Simulation summary

According to optB86b-vdW, L10 platinum manganese (remark: in its own antiferromagnetic order) has a magnetic moment of 0.00 μB/atom. According to B3LYP, monoclinic CuMnO₂ (remark: in its own antiferromagnetic order) has a magnetic moment of 0.00 μB/atom. At the vdW-DF2 level, spinel LiTi₂O₄ shows a magnetic moment of 0.00 μB/atom. According to r2SCAN-L, tetrahedrite Cu₁₂Sb₄S₁₃ has a magnetic moment of 0.00 μB/atom. According to GGA-PBEsol, YbAs (Fm-3m) has a magnetic moment of 0.00 μB/atom. According to PBE+U, kotoite-type nickel orthoborate (remark: in its own antiferromagnetic order) has a magnetic moment of 0.00 μB/atom. According to optB86b-vdW, CsCl-type HoRh (remark: 4f moments left out) has a magnetic moment of 0.00 μB/atom. According to HSEsol, Rh₂Si (Pnma, #62) has a magnetic moment of 0.11 μB/atom.